tetragonal Ga3 Nb1 Zr4 (I4/mcm), tantalum incorporated on the zirconium sublattice, 12.5% Ta by r²SCAN -> lattice constant a 10.71 Å, lattice constant c 5.265 Å, mean distance from the doped site to its 15 nearest neighbours 3.142 Å, change in volume per atom -1.883 %
triclinic Ga1 In3 La3 Zn8 (P1), far pair by HSE06 -> density of states within about 0.4 eV of the Fermi level 0.334 states/eV per atom
(1 1 0) tetragonal In4 Mg1 Sr5 surface (P4/mmm), 8.6 Å film by PBEsol -> work function 3.20 eV
SrPdNiGa5 (Imm2), (010) surface, 7.1 Å film by LDA -> work function 3.82 eV
Mn2SCl2 (C2/m), neutral Cl vacancy, 30-atom cell by r2SCAN+rVV10 (remark: doubtful) -> net spin moment of the cell 0.284 μB, largest spin moment on one atom 4.441 μB
(1 0 0) orthorhombic Ag1 Bi1 In1 surface (Immm), 8.3 Å film by MS1 -> work function 4.08 eV
tetragonal Ag1 Cu4 (P4/nmm) by PBEsol -> lattice constant a 2.697 Å, lattice constant c 17.09 Å
RbGdTe4 (P4/nbm), (100) surface, 10.1 Å film by PBEsol -> magnetic moment 1.17 μB/atom